We ran revPBE+D3(BJ) on Zn3Cd2S3Se2 (Cm) (remark: doubtful: it includes the strain energy of another functional's geometry) and found that its ΔE_mix vs. Cm Cd5S3Se2 and Cm Zn5S3Se2 is 7.568 meV atom⁻¹.